ZrCl₂I₂ (P2/c, no. 13), neutral missing I atom, 30-atom cell; r2SCAN+D3(BJ); total magnetic moment per cell 1 Bohr magnetons; largest local magnetic moment (spin contribution) 0.334 Bohr magnetons
Pt₂NiZn (100) surface (I4/mmm, no. 139), 9.7 Å film; DFT (LDA); net spin moment 0.23 μB/atom
Ag₂Zn₇ (P3̄1m, no. 162), neutral H interstitial, 27-atom cell; DFT (LDA); density of electronic states g(E) within roughly 0.4 eV on either side of the Fermi level 0.272 states/eV per atom
Cs₂HfBrI₅ (I4mm, no. 107), Cl dopant on a Br site, 1 in 4; r2SCANh; theoretical maximum gap around the Fermi energy 3.097 eV; theoretical highest occupied to lowest unoccupied eigenvalue gap 3.097 eV
RuRh (101̄1) surface (P3̄m1, no. 164), 9.0 Å film; DFT-r2SCAN; mean NN distance 2.557 Å; film thickness measured between the outermost atomic centers 8.613 Å; separation of the closest pair of atoms 2.484 Å
ordered In₀.₈Ga₀.₂Te (Immm, no. 71); DFT-PBEsol; enthalpy of formation -0.27 eV/atom
Ti₂Ir₂NiCuAl₂ (P4̄m2, no. 115); DFT-r2SCAN; lattice parameter a 4.262 Å; lattice parameter c 6.036 Å
TiPtGa (P6₃/mmc, no. 194); DFT-PBEsol; volume per atom 15.0 Å^3/atom
Hf₃VAl₂C₂ (112̄0) surface (P3m1, no. 156), 4.7 Å film; DFT-r2SCAN; theoretical bandgap 0.00 eV
PdCoO₂ delafossite, Rh dopant on a Pd site, 1 in 7; DFT-r2SCAN; energy of substitution 0.20 eV
YGe (C2/c, no. 15); DFT-PBEsol; density of electronic states g(E) within roughly 0.4 eV on either side of the Fermi level 0.604 states/eV per atom
Y₂FeCo₃ (P6₃/mmc, no. 194); DFT-PBEsol; net spin moment 0.74 μB/atom
CaNi3Al2 (P6/mmm); DFT-HSE06; density of electronic states g(E) within roughly 0.4 eV on either side of the Fermi level 0.277 states/eV per atom
Th2Ge, (101) film, about 12 Å thick, with Ga for the outermost Ge; DFT-r2SCAN; density of electronic states g(E) within roughly 0.2 eV on either side of the Fermi level 0.974 states/eV per atom
CoPt (I41/amd); EAM (force field); elastic modulus C44 94.14 GPa; VRH Poisson's ratio 0.377; vL (polycrystal) 4.487 km s⁻¹; transverse sound velocity vt of the polycrystalline aggregate 1.997 km s⁻¹; ΘD (elastic) 286.2 K
Ti₄Cu₃Al (P4mm, no. 99), Mo dopant on a Ti site (site 2 of 4), 1 in 16; DFT-r2SCAN; energy of substitution 0.96 eV